First-principles data

Calculations on MoOF2 (#71) with r2SCAN yield a mean spins with what they induce (Mo) of 1.99 μB.